At the r2SCAN+D3(BJ)-ATM level, the point defect Sr_i× in SrRh2O6 in P-31m, trigonal (27-atom cell, chemical potentials of the pure elements) shows a defect formation enthalpy ΔHf of -4.78 eV.
According to optB86b-vdW, the (100) surface of YTaAl in P4/nmm (6.1 Å film) has an electronic DOS in a window of about ±0.2 eV centered on the Fermi energy of 1.415 states/eV per atom.
According to HSE06+D3(BJ), the point defect V_Ta× in Hf2TaS2Se4 in P3m1, trigonal (simulation box of 36 atoms) has an electronic DOS in a window of about ±0.4 eV centered on the Fermi energy of 0.128 states/eV per atom.
According to HISS, a (001)-oriented surface of LaAu4 in I4/mmm, tetragonal (film thickness 9.7 Å) has a theoretical band gap of 0.00 eV.
At the HSE06 level, S substituting for Se in TiSe in P-6m2 (1 in 18) (remark: doubtful: it includes the strain energy of another functional's geometry) shows an energy of substitution of -0.57 eV.
According to EV93, the (010) surface of Cr5Fe3 in Cmmm (3.9 Å film) (remark: doubtful: the cells may be in different spin or electronic states, so their differences needn't come from the stated change) has a work function Φ of 4.17 eV.
According to PBEsol, the point defect N_i× in Ti5NbIr6 in Immm, orthorhombic (simulation box of 24 atoms) (remark: doubtful: the average over energy may be far from the value at the Fermi level itself, and can even change the other way) has an electronic DOS in a window of about ±0.4 eV centered on the Fermi energy of 0.511 states/eV per atom.
According to SevenNet-l3i5 (machine-learned potential), Ag substituting for Hf (13-fold site) in Hf5Te4 in I4/m (1 in 15) has an energy of substitution of 1.25 eV.
At the PBEsol level, a (10-11)-oriented surface of Mn2Fe2Co in R-3m, rhombohedral (film thickness 6.3 Å) (remark: doubtful) shows a work function Φ of 4.48 eV.
According to LDA, a (100)-oriented surface of In2AlSb3 in Pmmn, orthorhombic (film thickness 12.5 Å) has a work function Φ of 4.44 eV.
At the r2SCAN level, a (11-20)-oriented surface of AlGeP in P3m1, trigonal (film thickness 9.8 Å) shows an electron affinity χ of 4.67 eV.
At the PBEsol level, the point defect V_Al× (10-fold site) in Y3Ru2Al9 in Immm, orthorhombic (simulation box of 42 atoms) shows an electronic DOS in a window of about ±0.4 eV centered on the Fermi energy of 0.481 states/eV per atom.
According to PBEsol, a (11-20)-oriented surface of Rb4KH5 in R-3m, rhombohedral (film thickness 8.3 Å) has a theoretical direct gap Eg,dir of 2.412 eV.
According to PBEsol, a (100)-oriented surface of SrCaCr2O8 in I-4m2, tetragonal (film thickness 11.1 Å) has an electron affinity χ of 4.92 eV.
According to r2SCAN+SOC, La2Pd4Al3Si in P-4m2, tetragonal has an electronic DOS in a window of about ±0.4 eV centered on the Fermi energy of 0.575 states/eV per atom.
According to PBEsol, a (110)-oriented surface of potassium hydrogen selenite in P-1, triclinic (film thickness 10.0 Å) has an E_vac − E_VBM of 6.50 eV.
According to HSE06, the point defect V_Sr× in SrZn3Ga in I4mm, tetragonal (25-atom cell, chemical potentials of the pure elements) (remark: doubtful: it includes the strain energy of another functional's geometry) has a defect formation enthalpy ΔHf of 3.02 eV.
According to r2SCAN+D3(BJ), the point defect Sb_In× (site 3 of 8) in In8P6AsSb in Pm, monoclinic (32-atom cell, chemical potentials of the pure elements) has a defect formation enthalpy ΔHf of 1.97 eV.
According to HSE06, the point defect V_Li× in Fr2LiInCl6 in Fm-3m, cubic (simulation box of 40 atoms) has a theoretical largest eigenvalue gap in the neighborhood of the Fermi level of 4.352 eV, a theoretical electronic gap between occupied and empty levels of 0.000 eV and a highest spin moment of any atom of 0.055 μB.
According to TASK, the (100) surface of Bi2SSe2 in Pnma (11.5 Å film) has an E_vac − E_VBM of 5.59 eV.
At the HSE06 level, the point defect V_Te× (site 1 of 2) in Sc4BiTe2Se in P2/m, monoclinic (simulation box of 32 atoms) shows an electronic DOS in a window of about ±0.4 eV centered on the Fermi energy of 0.455 states/eV per atom.
According to HSE06, In8Al in I4/mmm, tetragonal (remark: doubtful: it includes the strain energy of another functional's geometry) has a formation energy from the elements of 0.05 eV atom⁻¹.
At the r2SCAN level, TaMnNi5Rh in Pmmm, orthorhombic shows a magnetization M of 0.67 μB/atom.
At the r2SCAN level, a (010)-oriented surface of Zr2Ti2C3 in C2/m, monoclinic (film thickness 8.1 Å) shows an average nearest-neighbor distance ⟨dNN⟩ of 2.112 Å, a film thickness measured between the outermost atomic centers of 6.349 Å and a shortest interatomic contact of 1.994 Å.